First-principles data

A Ti_Lu center in scheelite-type LuVO4 in I4_1/a, no. 88 (1 in 4) was studied in BEEF-vdW, where its total spin moment per cell equals 0.979 Bohr magnetons and its largest on-site spin moment equals 0.729 Bohr magnetons.
A neutral Ge-on-I antisite (site 1 of 2) in Sr4GeTeI2 in P2/m (32-atom cell) was studied in DFT (PBEsol) (remark: doubtful: the moment doesn't fit the electron count, so bands are partly filled on this k-mesh), where its total spin moment per cell equals 1.946 Bohr magnetons and its largest on-site spin moment equals 0.491 Bohr magnetons.
Within DFT (PBEsol), a V_N^0 center (next to 1 B) in AlBN2 in P3m1, no. 156 (36-atom cell) is found to have a total spin moment per cell of 0.999 Bohr magnetons and a largest on-site spin moment of 0.241 Bohr magnetons.
Within DFT (PBEsol), an In_Si center in D03 Fe3Si (1 in 8) (remark: doubtful) is found to have a total spin moment per cell of 39.87 Bohr magnetons.
A Te_Cu center in 3R-LaCuO2 (25% Te) was studied in DFT (PBEsol) (remark: doubtful), where its total spin moment per cell equals 0.115 Bohr magnetons and its largest on-site spin moment equals 0.018 Bohr magnetons.
Ti substituting for Nb in ZrNb3O6 in R-3 (1 in 12) was studied in DFT (PBEsol), where its total spin moment per cell equals 1 Bohr magnetons and its largest on-site spin moment equals 0.218 Bohr magnetons.
Bi substituting for Sr in Sr2AsI in R-3m (1 in 14) was studied in AM05, where its total spin moment per cell equals 0.994 Bohr magnetons and its largest on-site spin moment equals 0.278 Bohr magnetons.
A Pb_Tl center in Na2AgTlCl6 in R3, no. 146 (1 in 4) was studied in hybrid DFT (HSE06) (remark: doubtful), where its total spin moment per cell equals 1 Bohr magnetons.
Within Hartree-Fock, a Nb_Mo center in wolframite-type NiMoO4 in P2/c, no. 13 (1 in 4) is found to have a total spin moment per cell of 7 Bohr magnetons and a largest on-site spin moment of 1.871 Bohr magnetons.
S substituting for N (4-fold site) in LiCaMgSiN3 in C2/m (1 in 12) was studied in DFT (PBEsol) (remark: doubtful), where its total spin moment per cell equals 0.083 Bohr magnetons and its largest on-site spin moment equals 0.006 Bohr magnetons.
Within DFT-LDA, a Cd_K^0 center (8-fold site) in K4CdCl6 in R-3c, no. 167 (44-atom cell) is found to have a total spin moment per cell of 1 Bohr magnetons and a largest on-site spin moment of 0.552 Bohr magnetons.
Within r2SCAN+D4, a C_O center in akimotoite (MgSiO3) (1 in 42) (remark: doubtful: the cell isn't fully relaxed) is found to have a total spin moment per cell of 2 Bohr magnetons and a largest on-site spin moment of 0.975 Bohr magnetons.
A Pb_P center in a sheet of LiAlP2S6 (1 in 8) was studied in PBEsol+D3(BJ), where its total spin moment per cell equals 0.978 Bohr magnetons and its largest on-site spin moment equals 0.117 Bohr magnetons.
A V_Cd^0 center (6-fold site) in CdZnSiO4 in Cm, no. 8 (28-atom cell) was studied in BLYP+D3 (remark: doubtful), where its total spin moment per cell equals 1.922 Bohr magnetons.
A neutral In-on-Sb antisite in Sr2InSbO6 in P21/c (40-atom cell) was studied in DFT (r2SCAN), where its total spin moment per cell equals 2 Bohr magnetons and its largest on-site spin moment equals 0.218 Bohr magnetons.
Within DFT (PBEsol), a V_Zn^0 center (site 3 of 3) in MgZnSe2 in P3m1, no. 156 (36-atom cell) (remark: doubtful: the moment doesn't fit the electron count, so bands are partly filled on this k-mesh) is found to have a total spin moment per cell of 0.981 Bohr magnetons and a largest on-site spin moment of 0.125 Bohr magnetons.
A Ge_N center (site 6 of 8) in ZnN6 in C2, no. 5 (1 in 48) was studied in r2SCAN+D3(BJ)-ATM, where its total spin moment per cell equals 1 Bohr magnetons and its largest on-site spin moment equals 0.221 Bohr magnetons.
A V_As^0 center in In3AlP3As in Pmm2, no. 25 (32-atom cell) was studied in DFT (PBEsol) (remark: doubtful: the moment doesn't fit the electron count, so bands are partly filled on this k-mesh), where its total spin moment per cell equals 0.695 Bohr magnetons and its largest on-site spin moment equals 0.040 Bohr magnetons.
Within DFT (r2SCAN), a Pb_In center (site 2 of 2) in In2Al4N5As in P3m1, no. 156 (1 in 8) (remark: doubtful) is found to have a total spin moment per cell of 0.125 Bohr magnetons and a largest on-site spin moment of 0.046 Bohr magnetons.
Within r2SCAN+rVV10, Sb substituting for Te in InGaSTe in P-6m2 (1 in 8) (remark: doubtful: the moment doesn't fit the electron count, so bands are partly filled on this k-mesh) is found to have a total spin moment per cell of 0.639 Bohr magnetons and a largest on-site spin moment of 0.200 Bohr magnetons.
Within DFT (PBEsol), a Cr_Mg center in cubic Mg2Ge (1 in 32) is found to have a total spin moment per cell of 4 Bohr magnetons and a largest on-site spin moment of 3.579 Bohr magnetons.
A V_Ge^0 center (site 4 of 5) in SnGe5 in P6_3mc, no. 186 (48-atom cell) was studied in DFT (PBEsol) (remark: doubtful), where its total spin moment per cell equals 0.382 Bohr magnetons and its largest on-site spin moment equals 0.025 Bohr magnetons.
A Sn_Ga center in CaGaAlS4 in C2/c, no. 15 (1 in 6) was studied in r2SCAN+rVV10, where its total spin moment per cell equals 1 Bohr magnetons and its largest on-site spin moment equals 0.184 Bohr magnetons.
Within DFT (r2SCAN), Re substituting for Pb in rock-salt PbTe in Fm-3m (6.25% Re) is found to have a total spin moment per cell of 1.049 Bohr magnetons and a largest on-site spin moment of 0.879 Bohr magnetons.
Na substituting for V in Mg3V2O8 in Cmce (1 in 4) was studied in DFT (r2SCAN), where its total spin moment per cell equals 2 Bohr magnetons and its largest on-site spin moment equals 0.735 Bohr magnetons.
Within DFT (PBEsol), a B_Si center in Ba2SiSe4 in Ama2, no. 40 (1 in 4) is found to have a total spin moment per cell of 0.999 Bohr magnetons and a largest on-site spin moment of 0.171 Bohr magnetons.
Within DFT (PBEsol), a Br_S center (3-fold site) in TlCuHfS3 in Cmcm, no. 63 (1 in 18) (remark: doubtful) is found to have a total spin moment per cell of 0.110 Bohr magnetons and a largest on-site spin moment of 0.020 Bohr magnetons.
Bi substituting for Sn in Sr2SnO4 in Cmce (1 in 4) was studied in r2SCAN+rVV10, where its total spin moment per cell equals 1 Bohr magnetons and its largest on-site spin moment equals 0.193 Bohr magnetons.
Within r2SCANh, a neutral He interstitial in Eu2H3Br in P-3m1 (24-atom cell) is found to have a total spin moment per cell of 56 Bohr magnetons and a largest on-site spin moment of 6.609 Bohr magnetons.
Within optB88-vdW, a Ni_Cu center in Ba2Cu2Cd2S5 in C2/m, no. 12 (1 in 6) is found to have a total spin moment per cell of 1 Bohr magnetons and a largest on-site spin moment of 0.685 Bohr magnetons.
In substituting for Ge in Fe3Sn2Ge in P6/mmm (1 in 6) was studied in DFT (PBEsol) (remark: not the ground state; doubtful), where its total spin moment per cell equals 26.57 Bohr magnetons.
A P_In^0 center (site 1 of 3) in In7GaP8 in Fmm2, no. 42 (32-atom cell) was studied in AM05 (remark: doubtful), where its total spin moment per cell equals 0.166 Bohr magnetons and its largest on-site spin moment equals 0.020 Bohr magnetons.